First-principles data

* free-standing (101) slab of polar orthorhombic (Pca21) HfO$_{2}$ with 8 cation layers, polar axis c, at +1.5% biaxial strain, bare: r2SCAN+rVV10 (remark: not checked against measurements; it may have no barrier to the lower form; only metastable) average metal–oxygen bond distance for O bonded to 2 cations at the negatively poled surface 2.01 angstrom, average Bader charge of O bonded to 2 cations at the negative polar face -1.27 e, average metal–oxygen bond distance for O bonded to 3 cations at the negatively poled surface 2.10 angstrom, average Bader charge of O bonded to 3 cations at the negative polar face -1.30 e
* a free-standing (001) film of 6 cation layers cut from polar orthorhombic (Pca21) ZrO2, polar axis c, with 1 × (OH⁻ added on the positive face and H⁺ added on the negative face) per 27 Å² cell: r2SCAN+rVV10 (remark: not checked against measurements) ⟨M–O⟩ bond length of 2-coordinated O at the positive polar (P⁺) termination 2.00 angstrom, average Bader charge of 2-fold coordinated O on the positive polar surface -1.29 e, ⟨M–O⟩ bond length of 4-coordinated O at the positive polar (P⁺) termination 2.22 angstrom, average Bader charge of 4-fold coordinated O on the positive polar surface -1.37 e, average cation–OH bond length for 2-fold coordinated OH on the positive polar surface 2.25 angstrom, avg. Bader partial charge of OH (bound to 2 cations, positive polar surface) -0.71 e